Computed values

We ran HSE06 on r²SCAN+rVV10 geometries on antipolar orthorhombic (Pbca) HfO2 with Ni on 9.38% of the cation sites and compensating vacancies on 4.69% of the O sites (stress-free, one quasi-random Hf29Ni3O61 cell) (remark: not checked against measurements; an electronic state is unsure) and found that its highest occupied level relative to that of the polar Pca2_1 phase, aligned at the anions is -0.26 eV and its conduction band edge relative to that of the polar Pca21 phase, with levels aligned at the anions is -0.32 eV.
When the reaction Si-O + NH3 → Si-NH2 + H-O of one molecule with one Si-O bond in a-SiO₂ (for one representative 1.63 Å Si–O bond, attacked Si coordinated by 4 O, leaving O by 2 Si, Si–O–Si angle 126°) is calculated with r²SCAN+rVV10 (remark: a learned potential made the glass), the zero-point correction to ETS, with the free gas and the empty glass as reference is 0.08 eV and the reaction-energy zero-point correction ΔZPE (free gas and pristine glass as reference) is 0.09 eV.
When an In atom (bonded to 3 O at 2.14 to 2.25 Å and 2 As at 2.66 to 2.91 Å; at the interface) in a stack of overlayer of Al₂O₃ on (001)-oriented InAs terminated by indium atoms is calculated with r²SCAN ΔSCF on HSE06 geometries (remark: atoms' shifts narrowly missed their lab check; one small model of the interface), the In 3d binding energy shift relative to the average inside the InAs layer is 0.39 eV.
We ran DFT-HSE06 on an As-on-N substitution in 2H-AlN (charge +3, spin 1/2, about C1 symmetry, nucleus: N with 4 Al at 1.83 to 1.92 Å, 3.19 Å from the atom with the most spin, mean of 2 alike) and found that its isotropic hyperfine parameter A_iso of ¹⁴N is 9.10 MHz, its axial part b of the ¹⁴N hyperfine interaction (A∥ = a_iso + 2b) is 4.21 MHz, its ¹⁴N quadrupole coupling constant e²qQ/h is 0.35 MHz, its asymmetry parameter of the electric-field-gradient (EFG) tensor is 0.55, its Voronoi spin population of the atom is 0.079 electrons and its integrated s spin density inside the atomic PAW sphere is 0.004 electrons.
We ran HSE06 on r²SCAN geometries on an In atom (neighbours O at 2.07, 2.07, 2.10, 2.13 and 2.30 Å; nearest metal Zn at 2.82 Å; 2.6 Å from the defect) at an O vacancy holding one H (charge 0; as H on metal; the missing O was bonded to 2 In, 1 Ga and 1 Zn; nearest metals Zn at 2.0 Å, Ga at 2.2 Å, In at 2.6 Å, In at 2.9 Å and Ga at 3.2 Å) in InGaZnO₄ (amorphous, low density, 4.75 g/cm³) (remark: not checked against measurements; a learned potential made the glass; this method's Ga and In couplings were 30 to 70% too small in two measured radicals; the isotropic part lacks core polarization; this form is never the stable one in HSE06) and found that its ¹¹⁵In hyperfine tensor average (Axx + Ayy + Azz)/3 is 307 MHz, its principal value of A(¹¹⁵In) with the smallest magnitude is 300 MHz, its intermediate-magnitude principal value of the ¹¹⁵In hyperfine tensor is 301 MHz and its ¹¹⁵In HFCC (largest-magnitude principal component) is 320 MHz.
When In [No. 139] is calculated with RPBE + Boltzmann transport, the electron mean free path λ along a at 295 K, from the ρλ product and the phonon-limited resistivity is 7.13 nm, the c-axis electron mean free path at 295 K, ρλ/ρph is 7.03 nm, the current-weighted electron mean free path along the a axis at 295 K is 7.53 nm and the λe along c (current-weighted, T = 295 K) is 7.46 nm.
We ran one-shot HSE06 on r²SCAN+rVV10 orbitals and geometries on an unsupported 6-cation-layer slab model of the rutile (P42/mnm) SnO₂ (100) surface (2×1 surface supercell (30 Å²), each surface carrying 2 substitutional NH on O sites) (remark: not checked against measurements; sensitive to the arrangement of H; the k-mesh can miss a band edge) and found that its ionisation energy I measured to the upper of the slab's two vacuum levels is 7.52 eV and its IP (surface with the lower vacuum level) is 6.47 eV.
We ran rev-vdW-DF2 on a single gold adatom on a bare GaN(101̄0) surface (remark: the same calculation in r2SCAN+rVV10 missed its lab check on barriers) and found that its lowest hopping diffusion barrier is 0.394 eV and its hopping diffusion barrier along the second easiest direction is 0.660 eV.
When a free-standing (001) film of 6 cation layers cut from polar orthorhombic (Pca21) Hf0.5Zr0.5O2 (polar axis c, Hf and Zr in alternate planes, with 1 × (Cl⁻ added on the positive face and H⁺ added on the negative face) per 26 Å² cell) is calculated with r²SCAN+rVV10 (remark: not checked against measurements), the ⟨M–O⟩ bond length of 4-coordinated O at the positive polar (P⁺) termination is 2.19 Å and the mean Bader charge qB of μ_4-O at the surface on the positive side of the polarization is -1.35 e.
When a surface Ge atom (bonded to 3 Ge, and to O of the adsorbate; 0.7 Å below the adsorbate-free surface's top heavy atom) beside intact adsorbed acetic acid on bare Ge(100) in the p(2×2) buckled-dimer reconstruction (coverage = 0.78/nm2) is calculated with r²SCAN ΔSCF on r²SCAN+rVV10 geometries (remark: a 3p hole stands in for the 3d one), the Ge 3d5/2 XPS binding energy referred to the vacuum level of the surface before adsorption and calibrated to a single measured peak is 34.32 eV, the Ge 3d5/2 relative binding energy (substrate line set to zero) is 0.52 eV, the initial-state Ge 3d5/2 chemical shift referenced to the substrate signal is 0.36 eV and the final-state term of ΔEB(Ge 3d5/2) relative to the substrate peak is 0.16 eV.
When the gas-phase reaction SbI3 → SbI2 + I is calculated with a collision-limit estimate on CCSD(T)//PBE0-D3(BJ) (remark: not checked against measurements), the upper-limit estimate of log10(k∞ / s⁻¹) at T = 200 °C is -4.6, the upper-limit estimate of log10(k∞ / s⁻¹) at T = 300 °C is -0.8 and the upper-limit estimate of log10(k∞ / s⁻¹) at T = 400 °C is 1.9.
We ran r²SCAN+rVV10 on an unsupported 6-cation-layer HfO₂ (100) slab cleaved from the centrosymmetric orthorhombic Pbcn phase (Miller indices refer to a 4.9 × 5.7 × 5.2 Å cell, 1 O per 30 Å² cell on each surface replaced by 2 F each) (remark: not checked against measurements) and found that its out-of-plane distance between metal-ion layers 1 and 2, numbered from each free surface and averaged over the two is 2.454 Å, its out-of-plane distance between metal-ion layers 2 and 3, numbered from each free surface and averaged over the two is 2.452 Å and its out-of-plane distance between metal-ion layers 3 and 4, numbered from each free surface and averaged over the two is 2.448 Å.
We ran ωB97X-D3(BJ) on gaseous Ni(dmamp)2⁺ (doublet, cation of: bis(1-dimethylamino-2-methyl-2-propoxo)nickel) and found that its vibrational zero-point energy is 11.109 eV.
We ran a collision-limit estimate on ωB97M(2)//PBE0-D3(BJ) on the gas-phase reaction Ti(MeCp)(NEt2)3 → Ti(MeCp)(NEt2)2 + NEt2 (remark: not checked against measurements) and found that its upper-limit estimate of log10(k∞ / s⁻¹) at T = 200 °C is -9.1, its upper-limit estimate of log10(k∞ / s⁻¹) at T = 300 °C is -3.8 and its upper-limit estimate of log10(k∞ / s⁻¹) at T = 400 °C is -0.1.
When hexafluorobutadiene adsorbed on hydroxylated monoclinic ZrO2(-111), with 4.5 bridging OH per nm² (associative (non-dissociative) adsorption at 0.75 nm⁻²) is calculated with ωB97M-V//r²SCAN+rVV10 (remark: not checked against measurements), the ΔE_ads (negative means binding) is -1.47 eV.
When Si on Al's site in zinc-blende AlP [F-43m] (charge +1, no free-carrier scattering, 1e20 defects/cm³) is calculated with r²SCAN + T-matrix and Boltzmann transport (remark: this method missed its lab check on dopants that give free carriers), the mode-averaged phonon scattering rate at 1 THz due solely to defect-induced mass disorder is 5.6e-05 ns⁻¹, the mode-averaged phonon scattering rate at 1.5 THz due solely to defect-induced mass disorder is 0.00032 ns⁻¹, the mode-averaged phonon scattering rate at 2 THz due solely to defect-induced mass disorder is 0.0012 ns⁻¹, the mode-averaged phonon scattering rate at 3 THz due solely to defect-induced mass disorder is 0.010 ns⁻¹, the mode-averaged phonon scattering rate at 4 THz due solely to defect-induced mass disorder is 0.061 ns⁻¹ and the mode-averaged phonon scattering rate at 6 THz due solely to defect-induced mass disorder is 0.10 ns⁻¹.
When a Zn atom (bonded to 4 O; 3.96 Å from the defect) at an O vacancy (charge +2; the missing O was bonded to 2 In and 1 Zn; nearest metals In at 2.1 Å, In at 2.4 Å, Zn at 2.7 Å, Ga at 3.1 Å and Zn at 3.4 Å) in amorphous indium gallium zinc oxide with an atomic ratio of In:Ga:Zn = 2:1:2 is calculated with LAK on r²SCAN geometries (remark: such values missed their lab check; a learned potential made the glass), the ⁶⁷Zn quadrupolar coupling constant C_Q is -19.8 MHz.
When monoclinic (P21/c) Hf0.5Zr0.5O2 with Ga on 3.12% of the cation sites and Ta on 3.12% of the cation sites (stress-free, one quasi-random Hf15Zr15GaTaO64 cell) is calculated with DFT-HSE06 (remark: not checked against measurements), the smallest pseudocubic lattice constant is 5.126 Å, the middle pseudocubic lattice parameter is 5.164 Å and the longest cell edge in the pseudocubic setting is 5.313 Å.
We ran RPBE//rev-vdW-DF2 on chain-C6(ad) → CCCC(ad) + C2(ad) on the Si termination of TaSi₂(101̄2) (chain-C6: a chain of bare carbon atoms) (remark: not checked against measurements) and found that its ΔEr (each adsorbed species calculated separately) is 0.03 eV.
When gas-phase CHF₂OCH₃ fragmentation yielding CHF₂ and OCH₃ (parent molecule: difluoromethyl methyl ether) is calculated with PBE0-D3(BJ)//ωB97X-D3(BJ) (remark: not checked against measurements), the bond dissociation energy at 0 K is 4.07 eV.
We ran DD-PBE0 on substitutional N on the O site in amorphous In-Zn-O (In:Zn = 1:1) (on a fourfold-coordinated O site with Zn (1.92, 1.96, 2.04 Å) and In (2.21 Å) neighbors in the pristine host) (remark: a learned potential made the glass; not checked against measurements, and a related check on crystals missed; a single hole may be bound too weakly; one site in one model; includes a lasting rearrangement of the glass) and found that its Ec − ε(0/+1) is 0.12 eV and its ε(0/+1) − Ev is 2.49 eV.
We ran RPBE//rev-vdW-DF2 on MoCl adsorbed on Mo(321) with an Cl precoverage of 7.2 nm⁻² (surface cell area 1.11 nm²) (remark: the same calculation in rev-vdW-DF2 missed its lab check on clean surfaces; the layer rearranges into a higher form than its reference, and a lower one may exist; an adsorbed state may be short-lived) and found that its reaction energy of formation from solid molybdenum, gaseous HCl and gaseous H₂ is 0.72 eV and its E_ads − E_ads(clean surface), positive if weaker is 2.16 eV.
We ran optB88-vdW//rev-vdW-DF2 on the reaction SiBrN(CH3)2* → N(CH3)2* + SiBr* on Si-terminated tetragonal WSi2(112) (remark: the same calculation in rev-vdW-DF2 missed its lab check) and found that its activation barrier relative to the adsorbed reactant is 0.15 eV.
We ran optB88-vdW//rev-vdW-DF2 on the elementary step AlH(CH₃)Br* + * → AlHBr* + CH₃* on Al-terminated Al₃Ta(110) (remark: this method puts whole depositions too far uphill) and found that its ΔEr (each adsorbed species calculated separately) is 0.69 eV.